Within PBE, anatase TiO2 (under biaxial strain of -1.5% in the (001) plane) is found to have a lowest zone-centre optic mode frequency (negative when imaginary) of 142.8 cm^-1, a mean clamped-ion dielectric constant of 6.599, an orientationally averaged refractive index in the long-wavelength limit of 2.569 and an extraordinary minus ordinary refractive index of -0.120. Measurements on unstrained TiO2 (anatase, I41/amd) find an electronic permittivity of 6.25 (single crystal, from square of refractive index), a refractive index of 2.6 (at 589 nm, single value) and a size of the birefringence of 0.073 (at 589 nm).
Within PET-OMat-S (machine-learned potential), La2GaAlO6 [P4/mmm] is found to have a lowest zone-centre optic mode frequency (negative when imaginary) of 65.61 cm^-1.
vacancy-ordered double perovskite Cs2SnCl6 [Fm-3m] was studied in r2SCAN, where its lowest zone-centre optic mode frequency (negative when imaginary) equals 50.79 cm^-1.
Within PET-OMAD-S (machine-learned potential), HfPdGe [P4/nmm] is found to have a lowest zone-centre optic mode frequency (negative when imaginary) of 75.15 cm^-1.
Within PET-OMat-S (machine-learned potential), ordered KTa0.5Nb0.5O3 [P4/mmm] (-2.4% uniaxial strain parallel to [001]) is found to have a lowest zone-centre optic mode frequency (negative when imaginary) of -199.4 cm^-1.
Within PBEsol, cubic WO3 (under biaxial strain of +0.75% in the (001) plane) is found to have a lowest zone-centre optic mode frequency (negative when imaginary) of -312.6 cm^-1.
L12 AuAg3 [Pm-3m] was studied in PW91, where its lowest zone-centre optic mode frequency (negative when imaginary) equals 102.4 cm^-1.
Within PBEsol, K2PtH4 [I4/mmm] (-0.8% uniaxial strain parallel to [100]) is found to have a lowest zone-centre optic mode frequency (negative when imaginary) of 94.36 cm^-1, a mean clamped-ion dielectric constant of 2.967 and an orientationally averaged refractive index in the long-wavelength limit of 1.722.
Within PBE, CSi3 [R3m] is found to have a lowest zone-centre optic mode frequency (negative when imaginary) of 149.2 cm^-1.
Within PET-OMAD-S (machine-learned potential), B2AsN [P-4m2] is found to have a lowest zone-centre optic mode frequency (negative when imaginary) of 297.8 cm^-1.
Within rigid-ion Morse (force field), Li2GeO3 [Cmc21] (under biaxial strain of +1% in the (010) plane) is found to have a lowest zone-centre optic mode frequency (negative when imaginary) of 127.7 cm^-1.
LiBeAs [P4/nmm] (under biaxial strain of +0.75% in the (110) plane) was studied in SevenNet-0 (machine-learned potential), where its lowest zone-centre optic mode frequency (negative when imaginary) equals 72.62 cm^-1.
K2NaCl3 [P-3m1] (+2.4% biaxial strain parallel to (0001), zero out-of-plane strain) was studied in PBE, where its lowest zone-centre optic mode frequency (negative when imaginary) equals 63.66 cm^-1, its mean clamped-ion dielectric constant equals 2.319, its orientationally averaged refractive index in the long-wavelength limit equals 1.523 and its extraordinary minus ordinary refractive index equals 0.000.
Within GFN1-xTB (tight binding), SC16 GaAs [Pa-3] (under 2 GPa pressure) is found to have a lowest zone-centre optic mode frequency (negative when imaginary) of 54.76 cm^-1.
Within PET-OMat-S (machine-learned potential), ThCoSn4 [Cmcm] (remark: doubtful: it relaxed to a cell whose proportions differ from the given one's by over 8%) is found to have a lowest zone-centre optic mode frequency (negative when imaginary) of 37.60 cm^-1.
Within rev-vdW-DF2, 1T-PtSe2 [P-3m1] is found to have a lowest zone-centre optic mode frequency (negative when imaginary) of 158.6 cm^-1.